## TaVB2 [Pm, No. 6]
PET-MAD-S 1.6 (machine-learned potential) results
ΔE_mix vs. Cmcm TaB and Cmcm VB: 29.99 meV per atom